[optB88-vdW//rev-vdW-DF2] bond-breaking step that turns adsorbed Hf(NH₃)Cl into adsorbed Hf(NH₃) plus chlorine adatom on Hf/N-terminated HfN(100) (remark: the same calculation in rev-vdW-DF2 missed its lab check): energy barrier for the surface reaction from the adsorbed initial state = 0.61 eV
[optB88-vdW//rev-vdW-DF2] dissociation of adsorbed Si₃H₈ into SiH₃SiH₂SiH₂* and H* on the Co/Si-terminated (100) surface of CoSi at an EtCp precoverage of 1.9 nm⁻², 1.56 nm² cell (remark: the same calculation in rev-vdW-DF2 missed its lab check on clean surfaces' barriers; it may split as it lands; the barrier may be too low, as DFT didn't follow the whole path): energy barrier for the surface reaction from the adsorbed initial state = 0.48 eV
[r2SCAN+rVV10//rev-vdW-DF2] H loss from adsorbed CH₃OH to give CH₃O* and H* on Rh(211) after preadsorption of 1.7 C5H5 per nm², 1.78 nm² cell (remark: the same calculation in rev-vdW-DF2 missed its lab check on clean surfaces' barriers; the search may have missed a lower arrangement of the layer; the slab's lower magnetic state isn't used): energy barrier for the surface reaction from the adsorbed initial state = 0.57 eV, activation barrier for the back reaction starting from separately adsorbed products = 1.29 eV
[optB88-vdW//rev-vdW-DF2] cyclo[CH(SiI₂)CHCHCHCH]* → (Cp)* + SiI₂* on the Ni/Si-terminated NiSi(010) surface (axes b < a < c) (remark: the same calculation in rev-vdW-DF2 missed its lab check; a bond is so stretched that an adsorbate may be little more than its pieces; the barrier may be far too high, as the path may not begin at the reactant's lowest pose): energy barrier for the surface reaction from the adsorbed initial state = 1.02 eV
[optB88-vdW//rev-vdW-DF2] reaction Ti(C₆H₆)* → Ti* + C₆H₆* on N/Ti-terminated TiN(100) (remark: the same calculation in rev-vdW-DF2 missed its lab check): energy barrier for the surface reaction from the adsorbed initial state = 1.72 eV
[rev-vdW-DF2] the reaction Mo(N(CH3)2)4* → Mo(CH3NCH2)(N(CH3)2)3* + H* on Mo(110) precovered with 14.3 Zn per nm², 1.75 nm² cell (remark: this method missed its lab check on clean surfaces' barriers; the barrier may be too high, as the path starts above the reactants' lowest state): energy barrier for the surface reaction from the adsorbed initial state = 1.48 eV, Ea,app (from the gas-phase reactant) = 0.51 eV
[RPBE//rev-vdW-DF2] elementary step SiH₂Cl₂* → SiH₂Cl* + Cl* on the Si termination of NbSi₂(10-12) at 6.5 nm⁻² Br precoverage, 1.53 nm² cell (remark: the surface itself rearranges; an adsorbed state may be short-lived; the layer rearranges into a higher form than its reference, and a lower one may exist; only an estimate, as no saddle converged; the reactant is unbound in this method, so this means little): energy barrier for the surface reaction from the adsorbed initial state = 1.99 eV
[rev-vdW-DF2] cyclo[CH₂CH₂CH₂CHCH]* → cyclo[CH₂CH₂CHCHCH]* + H* on the Al-terminated D0_23-ZrAl₃(110) surface (remark: this method missed its lab check): energy barrier for the surface reaction from the adsorbed initial state = 1.05 eV, Ea,app (from the gas-phase reactant) = 0.07 eV